First-principles data

| crystal | symmetry | functional | net spin moment [Bohr magnetons per atom] |
|---|---|---|---|
| Cs2Li2ZrS4 | P42/mcm | r²SCAN | 0.0 |